First-principles data

1. V3TiO8 (P1, #1): r2SCAN+U theoretical least direct gap 0.87 eV
2. CaEr2S4 (Pnma): r2SCAN meta-GGA (remark: 4f levels left out) theoretical least direct gap 1.91 eV
3. Mo4U2Na6O21 (P-1, #2): HSE06 hybrid DFT theoretical least direct gap 4.09 eV, theoretical band gap with spin-orbit coupling 3.75 eV, theoretical least direct gap with spin-orbit coupling 3.76 eV
4. InHg2AgSe4 (I-42m, #121): HSE06 hybrid DFT theoretical least direct gap 0.36 eV, theoretical band gap with spin-orbit coupling 0.27 eV, theoretical least direct gap with spin-orbit coupling 0.27 eV
5. AuKBrCl2 (C2/m, #12): HSE06 hybrid DFT theoretical least direct gap 1.64 eV, theoretical band gap with spin-orbit coupling 1.50 eV, theoretical least direct gap with spin-orbit coupling 1.55 eV
6. BaLiCsBr4 (P2_1/m, #11): HSE06 hybrid DFT theoretical least direct gap 5.40 eV, theoretical band gap with spin-orbit coupling 5.33 eV
7. CuNa2P4O12 (C2/c, #15): HSE06 hybrid DFT theoretical least direct gap 4.69 eV
8. BaZnF6 (R-3m): HSE06 hybrid DFT theoretical least direct gap 1.93 eV